{"formula": "tungsten", "sg": "Im-3m", "case": "Ru randomly substituted for W, 12.0 per 100 lattice sites", "xc": "DFT (PBEsol)", "minimum interatomic distance r_min for Ru-Ru pairs [Å]": 2.75, "shortest Ru–W distance [Å]": 2.56, "minimum interatomic distance r_min for W-W pairs [Å]": 2.62}